First-principles data

According to PBE, orthorhombic-II ZrO$_2$ (remark: doubtful: it includes the strain energy of another functional's geometry) has a formation energy of -3.34 eV/atom. As measured, ZrO2 (phase not stated) has a formation enthalpy of -258.2 kcal/mol (298 K).
At the RPBE level, LaIrSi$_3$ (I4mm) shows a formation energy of -0.81 eV/atom.
At the LDA level, K$_3$Ca$_2$Cl$_7$ (I4/mmm) (remark: doubtful: it includes the strain energy of another functional's geometry) shows a formation energy of -2.45 eV/atom.
According to r2SCAN+D3(BJ), In$_4$Al$_3$GaSe$_{12}$ (R3) has a formation energy of -0.72 eV/atom.
According to PET-OMat-S+D3(BJ) (machine-learned potential), Li$_6$S$_2$HI (C2) has a formation energy of -1.13 eV/atom.
According to PBE, Ru$_5$Si$_3$ (P6$_3$/mcm) has a formation energy of -0.40 eV/atom.
At the SevenNet-0 (machine-learned potential) level, Mg$_2$CdZn$_5$O$_8$ (R3m) shows a formation energy of -1.69 eV/atom.
According to PBE+D4, InGa$_2$AlAs$_4$ (R3m) (remark: doubtful: it includes the strain energy of another functional's geometry) has a formation energy of -0.26 eV/atom.
According to revPBE+D3(BJ), Ga$_3$Al$_2$Sb$_5$ (R3m) (remark: doubtful: the cell isn't fully relaxed) has a formation energy of -0.08 eV/atom.
According to vdW-DF2, Ge6SiC3 (R3m) has a formation energy of 0.38 eV/atom.
According to r2SCAN, CuSnAlAs$_2$ (Pmmm) has a formation energy of 0.21 eV/atom.
At the SevenNet-l3i5 (machine-learned potential) level, ZrSi$_3$N$_4$ (R-3m) shows a formation energy of -0.42 eV/atom.